Calculated properties

Compound & Space group & Case & Functional & Remark & Lowest principal value of the elastic dipole (positive if it expands the crystal) (charge -4, Fermi level at the valence band top) [eV] & Middle principal value of the elastic dipole (positive if it expands the crystal) (charge -4, Fermi level at the valence band top) [eV] & Highest principal value of the elastic dipole (positive if it expands the crystal) (charge -4, Fermi level at the valence band top) [eV] \\
\hline
monoclinic hafnium oxide & P21/c & Sn_Hf-V_Hf associate, in the most stable geometry along its diffusion pathway & PBEsol & a rival form or path lies close; not checked against measurements & 6.5 & 10.9 & 24.7 \\